DFT results

freestanding (100)-oriented antipolar Pbca HfO2 thin film with a thickness of 5 cation layers, 10.0 x 5.2 x 5.0 Å reference cell for hkl, uncovered surfaces
functional: HSE06 on r2SCAN+rVV10 geometries
remark: not checked against measurements; the k-mesh can miss a band edge
electron affinity (from the bulk band edge, face with the higher vacuum level): 2.64 eV
electron affinity (from the bulk band edge, face with the lower vacuum level): 2.38 eV

unsupported (010) nanosheet comprising 7 cationic layers of m-ZrO2 (P21/c), before adsorption
functional: HSE06 on r2SCAN+rVV10 geometries
remark: not checked against measurements; the k-mesh can miss a band edge
electron affinity (from the bulk band edge, mean of both faces): 3.60 eV

self-standing TiO2(001) film of 6 cationic layers derived from the bulk brookite structure, planes indexed using lattice constants 9.2, 5.4, 5.1 Å, after adsorption of 3 H2O on each face of the 50 Å² cell
functional: r2SCAN+rVV10
remark: not checked against measurements; sensitive to the arrangement of H; the k-mesh can miss a band edge
electron affinity (from the bulk band edge, mean of both faces): 4.19 eV

unsupported (100) nanosheet comprising 6 cationic layers of m-Hf0.5Zr0.5O2 (P21/c), Hf and Zr ordered on alternate planes, bare 2×1 slab
functional: r2SCAN+rVV10
remark: not checked against measurements; the k-mesh can miss a band edge
electron affinity (from the bulk band edge, mean of both faces): 3.56 eV

a free-standing (0001) film of 4 cation layers cut from α (corundum, R-3c) Al2O3, indexed on a 4.8 × 4.8 × 13.0 Å cell, bare
functional: r2SCAN+rVV10
remark: not checked against measurements; the k-mesh can miss a band edge
electron affinity (from the bulk band edge, mean of both faces): -0.54 eV

unsupported (001) nanosheet of 4 cation layers taken from the Pbcn polymorph of GeO2 (isostructural with α-PbO2), 4.3 x 5.3 x 4.8 Å reference cell for hkl, uncovered surfaces
functional: one-shot HSE06 on r2SCAN+rVV10 orbitals and geometries
remark: not checked against measurements; it may have no barrier to the lower form; only metastable; the k-mesh can miss a band edge
electron affinity (from the bulk band edge, mean of both faces): 5.59 eV

freestanding Ga2O3 membrane with (100) faces and 2 cation layers, taken from the β polymorph (C2/m), 12.2 x 3.0 x 5.8 Å reference cell for hkl, uncovered surfaces
functional: HSE06 on r2SCAN+rVV10 geometries
remark: not checked against measurements; the k-mesh can miss a band edge
electron affinity (from the bulk band edge, mean of both faces): 4.01 eV

a free-standing (100) film of 6 cation layers cut from rutile (P42/mnm) SnO2, at -2% biaxial strain, bare
functional: one-shot HSE06 on r2SCAN+rVV10 orbitals and geometries
remark: not checked against measurements; a one-shot gap may be too wide; the k-mesh can miss a band edge
electron affinity (mean of both faces): 6.03 eV
calculated band gap (counting any surface states): 3.31 eV